HfCp2Cl2 adsorbed on Si(100)-(2×1), with one H on each dimer atom, coverage 0.85 per nm², intact / r2SCAN+rVV10 (remark: not checked against measurements) / binding energy to the surface (negative if bound) -0.56 eV
a-Si3N4 with an areal density of 4.3 per nm² for NH2 and 4.3 per nm² for NH, MoCl5 adsorbed on a full inhibitor layer of dichlorodimethylsilane (bound by SiMe2Cl2 + H* → SiC2H6Cl* + HCl; 2.6 per nm²), less one molecule per cell,, 10 Pa gas pressure, 1.16 nm² cell / transition-state theory on rev-vdW-DF2//r2SCAN+rVV10 (remark: not checked against measurements; one patch of a glass that a learned potential made; the slab has a lower form; with estimated vibrations) / log₁₀ of the equilibrium fractional surface coverage of the undissociated molecule at 400 °C, reactions excluded -7.2
amorphous Ga-Zn oxide (Ga:Zn = 1:1), Zn atom (bonded to 4 O; 3.05 Å from the defect) at an O vacancy holding two H (charge +2; as one H on metal and a hydroxyl; the missing O was bonded to 2 Ga and 1 Zn; nearest metals Ga at 1.7 Å, Ga at 2.1 Å, Zn at 2.2 Å, Zn at 3.3 Å and Zn at 3.5 Å) / r2SCAN meta-GGA (remark: such values missed their lab check; a learned potential made the glass) / C_Q (e²qQ/h) of ⁶⁷Zn 32.2 MHz / quadrupolar asymmetry parameter ηQ 0.87
a free-standing (111) film of 5 cation layers cut from cubic P-43m ZrO2, with 4 H2O taken up on each face per 45 Å² cell / PBEsol on r2SCAN+rVV10 geometries (remark: not checked against measurements; the film left that phase as it relaxed, and what it became depends on the search) / surface excess energy per unit area relative to the parent crystal and gaseous H2O at 0 K, averaged over both sides -0.425 J m⁻² / E_rel w.r.t. monoclinic P21/c bulk and H2O(g) at 0 K -19.6 meV per cation
AlCl3 adsorbed on a free monolayer of h-BN, coverage 0.74 per nm², intact / CCSD(T)-corrected RPA+rSE//r2SCAN+rVV10 (remark: not checked against measurements; counts from the monomer, though the vapour can be largely dimers) / binding energy to the surface (negative if bound) -0.73 eV
bare platinum(111), reaction Ru(chd)(CO)3 → C9H7O3Ru* + H* (by C-H scission; Ru(chd)(CO)3 = tricarbonyl(1,3-cyclohexadiene)ruthenium), 1.07 nm² of surface per supercell / optB88-vdW//r2SCAN+rVV10 (remark: r2SCAN+rVV10 missed its lab check on barriers; its electronic state is in doubt; the adsorbed molecule has a nearly broken bond) / ETS − EIS, with the adsorbed state as initial state (IS) 0.68 eV
acetylacetone (enol) adsorbed on amorphous SiO2 with 2.1 OSiMe3 and 2.1 OH per nm², molecular adsorbate, areal density 0.69 nm⁻² / HSE06-D3//r2SCAN+rVV10 (remark: not checked against measurements; one small patch, and a learned potential made the glass; the surface is metastable, as it has a lower form; at best metastable, as a reacted form is lower in r2SCAN+rVV10) / binding energy to the surface (negative if bound) -0.75 eV
CO2 adsorbate on CoSi2(111), Si-terminated / optB88-vdW//rev-vdW-DF2 (remark: the same calculation in rev-vdW-DF2 missed its lab check on binding energies) / Gibbs adsorption energy within the harmonic approximation at 200 °C and 10 Pa 0.59 eV / Gibbs adsorption energy within the harmonic approximation at 300 °C and 10 Pa 0.84 eV / Gibbs adsorption energy within the harmonic approximation at 400 °C and 10 Pa 1.10 eV
amorphous InGaZnO4 of low density (5.24 g/cm³), Zn atom (bonded to 4 O; 2.03 Å from the defect) at an O vacancy (charge +2; the missing O was bonded to 1 Ga and 2 Zn; nearest metals Zn at 1.9 Å, Zn at 2.0 Å, Ga at 2.2 Å, Zn at 3.3 Å and Ga at 3.5 Å) / HSE06 on r2SCAN geometries (remark: such values missed their lab check; a learned potential made the glass) / C_Q (e²qQ/h) of ⁶⁷Zn 27.6 MHz
bare tungsten(110), reaction [C4H10O3P]H* + Hf(NEtMe)4 → [C4H10O3P]Hf(NEtMe)3* + HNEtMe (Hf(NEtMe)4 = tetrakis(ethylmethylamido)hafnium) at a full inhibitor layer of butylphosphonic acid (bound by BuPO3H2 → PC4H10O3* + ½ H2; 5.4 per nm²), less one molecule per cell,, 1.48 nm² of surface per supercell / rev-vdW-DF2//r2SCAN+rVV10 (remark: not checked against measurements; a chelated product may be lower; a product has no bond to the surface, and might desorb; the reference layer relaxed to a lower form) / reaction energy with the products still adsorbed, referenced to the separated reactants 0.48 eV
orthorhombic Zr2Ni3Si4 (space group Cmce), at the r2SCAN equilibrium geometry, lattice constants ordered a < c < b / r2SCAN with spin–orbit coupling + Boltzmann transport with a constant relaxation time (remark: the same calculation in r2SCAN missed its lab check on Hall coefficients for a constant mean free path; a component's sign depends on the scattering that is assumed; so anisotropic that a polycrystal's value can lie far from the mean) / ordinary low-field Hall coefficient RH for B ∥ a at 295 K (negative for electrons) 15.4 ×10⁻¹⁰ m³/C / ordinary low-field Hall coefficient RH for B ∥ b at 295 K (negative for electrons) 3.26 ×10⁻¹⁰ m³/C / ordinary Hall resistivity per unit field ρH/B at 295 K for weak B along c (negative for electron-like conduction) 0.999 ×10⁻¹⁰ m³/C / orientation-averaged normal Hall coefficient at 295 K (low field, negative for n-type conduction) 6.56 ×10⁻¹⁰ m³/C
bare molybdenum(110), reaction Ru(EtCp)(dmpd) → Ru(dmpd)* + EtCp* (Ru(EtCp)(dmpd) = (2,4-dimethylpentadienyl)(ethylcyclopentadienyl)ruthenium), 1.12 nm² of surface per supercell / optB88-vdW//r2SCAN+rVV10 (remark: not checked against measurements) / reaction energy with the products still adsorbed, referenced to the separated reactants -3.85 eV
glassy In2O3, In atom (bonded to 5 O; 3.17 Å from the defect) at interstitial H (charge -1; as a hydroxyl; nearest metals In at 2.5 Å, In at 2.5 Å, In at 2.6 Å, In at 2.8 Å and In at 2.8 Å) / LAK on r2SCAN geometries (remark: such values missed their lab check, which had only other elements; a learned potential made the glass; it may ionize in a larger cell; metals trap two of the electrons, and in HSE06 such forms are almost never as stable as charge +1; includes a lasting rearrangement of the glass) / C_Q (e²qQ/h) of ¹¹⁵In 152 MHz
AlN (10-10) surface, bare before adsorption, with 6.5 × 10¹⁴ Cl atoms/cm² adsorbed, reaction 1/2 Cl2(g) → Cl(surface), periodic surface cell, 0.93 nm² in area / HSE06//r2SCAN+rVV10 (remark: not checked against measurements; a rebuilt layer, which a real surface needn't reach) / coverage-averaged reaction energy, 0 → this coverage -2.11 eV / mean reaction energy between 4.3 nm⁻² and this coverage -2.60 eV
gas-phase reaction Mn(hfac)2 → Mn(hfac) + hfac, hfac: hexafluoroacetylacetonato / ωB97M-V//PBE0-D3(BJ) (remark: not checked against measurements) / bond strength as the dissociation enthalpy at T = 298 K 475.6 kJ mol⁻¹ / free energy change ΔG for the reaction at 298 K, 1 bar 411 kJ mol⁻¹ / free energy change ΔG for the reaction at 500 K, 1 bar 364 kJ mol⁻¹ / free energy change ΔG for the reaction at 700 K, 1 bar 318 kJ mol⁻¹
zincblende aluminum arsenide / r2SCAN meta-GGA / As–Al distance to the 4 nearest Al neighbors 2.46 Å / force constant k of the As–Al stretch (4 nearest Al atoms) 5.8 eV/Å²
Cl/Al(111) with 10.9 Cl atoms nm⁻² adsorbed on the originally clean surface, periodic surface cell, 0.83 nm² in area / r2SCAN+rVV10 (remark: a rebuilt layer, which a real surface needn't reach; this method missed its lab check on level shifts) / vacuum level relative to the Fermi level 5.72 eV / change in work function from the unmodified surface 1.53 eV
the gas-phase dissociative electron attachment e⁻ + Zr(OMe)4(NH3) → Zr(OMe)3(NH3)⁻ + OCH3 / B2GP-PLYP-D3(BJ)//ωB97X-D3(BJ) (remark: not checked against measurements) / Eth (thermochemical, 0 K) 4.89 eV
pristine RuAl(110), C atom (in C2H6FSi; bonded to 3 H and Si; one of 2 alike) of reacted SiMe3F (split into C2H6FSi (on Ru) and CH3 (on Ru)), adsorbed at an areal density of 1.00/nm² / r2SCAN ΔSCF on r2SCAN+rVV10 geometries (remark: not checked against measurements; other products may be lower) / core-level C 1s binding-energy shift (relative to C bonded to 3 H and Si in gaseous SiMe3F, after adding the adsorbate-free surface's work function) -1.72 eV / initial-state part of the C 1s shift (relative to C bonded to 3 H and Si in gaseous SiMe3F, after adding the adsorbate-free surface's work function) 0.31 eV / final-state (screening) part of the C 1s shift (relative to C bonded to 3 H and Si in gaseous SiMe3F, after adding the adsorbate-free surface's work function) -2.03 eV
the gas-phase dissociative electron attachment e⁻ + HfCl2(NH2) → HfCl2 + NH2⁻ / r2SCAN-D4//ωB97X-D3(BJ) (remark: not checked against measurements) / Eth (thermochemical, 0 K) 4.11 eV
F-terminated amorphous Al2O3 (7.2 F nm⁻²), surface Al atom (bonded to 3 O and F, and to Cl of the adsorbate; 3.0 Å below the adsorbate-free surface's top heavy atom) beside reacted HfCl4 (split into Cl3Hf (on F and O) and Cl (on Al)), adsorbed at an areal density of 0.90/nm² / r2SCAN on r2SCAN+rVV10 geometries (remark: one small patch, and a learned potential made the glass; the surface is metastable, as it has a lower form; other products may be lower) / ground-state Bader charge of Al 2.49 e / Bader charge on Al in the core-hole state, including the charge of the hole 2.90 e
OH-covered monoclinic HfO2(-111) (2.3 terminal OH nm⁻², 2.3 bridging OH nm⁻²), band of the torsion of OH bonded to Hf (the lower in wavenumber of 2 such; one mode per cell) at the reacting site after the step O-H* + HfI4 → O-HfI3* + HI, computational cell 1.3 nm² in area / r2SCAN+rVV10 (remark: such values missed their lab check in r2SCAN+rVV10; the product may have lower forms; less sure, as it couples to atoms that were held) / harmonic vibrational wavenumber ν̃ 479 cm⁻¹ / harmonic wavenumber with deuterium substituted for hydrogen 355 cm⁻¹
AlCl2F* ⟶ AlCl2* + F* at the Al-terminated (110) facet of γ-phase TiAl / RPBE//rev-vdW-DF2 / Ea from the adsorbed reactant 0.55 eV / transition-state energy referenced to the vapor-phase reactant -0.85 eV
amorphous In-Ga-Zn oxide (In:Ga:Zn = 1:1:2), O atom (bonded to 1 In, 1 Ga and 2 Zn; 2.85 Å from the defect) at an O vacancy holding one H (charge -1; as H on metal; the missing O was bonded to 1 Ga and 2 Zn; nearest metals Ga at 1.8 Å, Zn at 2.0 Å, Zn at 2.6 Å, Zn at 3.2 Å and Zn at 3.7 Å) / LAK on r2SCAN geometries (remark: such values missed their lab check; a learned potential made the glass; it may ionize in a larger cell; metals trap two of the electrons, and in HSE06 such forms are almost never as stable as charge +1; includes a lasting rearrangement of the glass) / C_Q (e²qQ/h) of ¹⁷O -2.97 MHz
polar orthorhombic (Pca21) Hf0.5Zr0.5O2 with Lu on 12.5% of the cation sites and Nb on 12.5% of the cation sites, stress-free, one quasi-random Hf12Zr12Lu4Nb4O64 cell, uniform polarization reversal with oxygen crossing the cation planes, through Pbcm / DFT (PBEsol) (remark: the same calculation in r2SCAN+rVV10 missed its lab check; real films switch at far lower fields) / intrinsic switching field from the maximum slope of the energy path, forward 16.1 MV/cm / Ec,int from the path's maximum slope, backward direction 16.6 MV/cm
A-lanthanum oxide, substitutional Al impurity at the La site (Al_La), charge -1, spin 1/2, about Cs symmetry, nucleus: Al with 4 O at 1.79 to 1.81 Å, part of the defect, 3.92 Å from the atom with the most spin / PBEsol on HSE06 geometries (remark: the cell is far too small for this state) / ²⁷Al quadrupolar coupling constant 8.44 MHz / spin-up minus spin-down electron count in the atom's Voronoi cell 0.004 electrons
(CH3)3CN adlayer on the Mo/Si-terminated (110) surface of tetragonal MoSi2, slab area 1.25 × 10⁻¹⁴ cm² per cell / RPBE//rev-vdW-DF2 (remark: not checked against measurements) / ΔEf per adsorbate at θ = 0.8 nm⁻² (ref. CH4(g), NH3(g), H2(g)) 3.12 eV / ΔEf per adsorbate at θ = 1.6 nm⁻² (ref. CH4(g), NH3(g), H2(g)) 3.32 eV / ΔEf per adsorbate at θ = 2.4 nm⁻² (ref. CH4(g), NH3(g), H2(g)) 3.50 eV / ΔEf per adsorbate at θ = 3.2 nm⁻² (ref. CH4(g), NH3(g), H2(g)) 3.79 eV
4H-silicon carbide, substitutional In impurity at the Si site (In_Si), at the h site of Si, total magnetic moment 1 μ_B for q = 0 and 0 μ_B for q = -1 / DD-r2SCAN (remark: such values missed their lab check) / free-to-bound emission linewidth at 0 K (electron capture in charge state 0) 0.39 eV
Si–O bond cleavage in Si(OH)2F-OSi(OH)3 (a cluster model of SiO2) by H2SO4 in aqueous solution, microsolvated by 3 additional H2O, c(preassociated etchant) = 1 mol/L, associative path / r2SCAN-D4/SMD//B3LYP-D4 (remark: this method missed its lab check; in ωB97M-V/SMD it lies below a neighboring minimum, so is no barrier from that side) / ΔG‡(TS1) vs. separated reactants (Si–O formation + H transfer, 25 °C) 31.8 kJ mol⁻¹
tetragonal (P42/nmc) ZrO2 with Zn on 3.12% of the cation sites and compensating vacancies on 1.56% of the O sites, clamped to the polar phase's (001) plane at -2% biaxial strain, in its own lowest orientation, one quasi-random Zr31ZnO63 cell / r2SCAN+rVV10 (remark: not checked against measurements) / calculated VBM–CBM gap (counting any defect levels) 4.3 eV
the gas-phase dissociative electron attachment e⁻ + SiMe2(SH) → SiMe2 + SH⁻ / B2GP-PLYP-D3(BJ)//ωB97X-D3(BJ) (remark: not checked against measurements) / Eth (thermochemical, 0 K) 0.72 eV
ring-C5 adsorbed on Ru(10-15), ring-C5: a ring of bare carbon atoms / rev-vdW-DF2 / d_min(C–Ru), adsorbate C to surface Ru 1.90 Å / longest carbon-carbon bond length in the adsorbate 1.50 Å